1. monoclinic Y₂CoCrO₆ (#14): r2SCAN+U and HSE06 strongest infrared line 497 cm-1, strongest infrared line's intensity 1419 km/mol, total infrared intensity 8350 km/mol, highest polar longitudinal frequency 714 cm-1
2. tetragonal In₂AlSb₃ (#119), at T = 300 K: r2SCAN+rVV10 frequency below which heat is carried in 100 nm grains (50%) 46 cm-1, frequency below which heat is carried in 100 nm grains (90%) 110 cm-1
3. cubic AlF₃ (#204): r2SCAN meta-GGA electronic permittivity 1.90, ionic permittivity 2.79, refractive index 1.38, birefringence 0.000, reflectance below the gap 0.025, electronic polarisability 2.43 Å³ per formula unit; vs measured: AlF3 (R-3c): refractive index = 1.385
4. trigonal Nd₂O₂(CN₂) (#164), conduction electrons: r2SCAN+SOC Seebeck coefficient at 300 K (doping 1e+18 per cm³) -618 μV/K, Seebeck coefficient at 300 K (doping 1e+19 per cm³) -421 μV/K, Seebeck coefficient at 300 K (doping 1e+20 per cm³) -230 μV/K, Seebeck coefficient at 300 K (doping 1e+21 per cm³) -73 μV/K
5. pyrochlore Y₂Ti₂O₇, conduction electrons: HSE06+SOC Seebeck coefficient at 900 K (doping 1e+18 per cm³) -793 μV/K, Seebeck coefficient at 900 K (doping 1e+19 per cm³) -595 μV/K, Seebeck coefficient at 900 K (doping 1e+20 per cm³) -399 μV/K, Seebeck coefficient at 900 K (doping 1e+21 per cm³) -222 μV/K
6. MnFeS2 (P-4m2), at 600 K: r2SCAN+rVV10 frequency below which heat is carried (50%) 56 cm-1, frequency below which heat is carried (90%) 140 cm-1
7. SrBi3 (Pm-3m): r2SCAN+rVV10 nearest neighbours (Sr–Bi) 3.55 Å
8. orthorhombic Ba₂MnScTe₅ (#36): r2SCAN+rVV10 rms displacement at 298 K (Ba, a) 0.103 Å, rms displacement at 298 K (Ba, b) 0.140 Å, rms displacement at 298 K (Ba, c) 0.133 Å, rms displacement at 298 K (Mn, a) 0.135 Å, rms displacement at 298 K (Mn, b) 0.144 Å, rms displacement at 298 K (Mn, c) 0.145 Å